[PBEsol] Co2AgNi5 in P2: cell volume per atom = 11 A^3/atom
[HSE06] AgSn4 in Ccce: cell volume per atom = 26 A^3/atom